{"compound": "Pt3Ga3BC", "space_group": "Amm2, no. 38", "method": "PBE", "electronic density of states near the Fermi level (within about 0.2 eV) [states/eV per atom]": 0.444}
{"compound": "PtAuNi2Si2", "space_group": "P3m1, no. 156", "method": "LDA", "electronic density of states near the Fermi level (within about 0.2 eV) [states/eV per atom]": 0.360}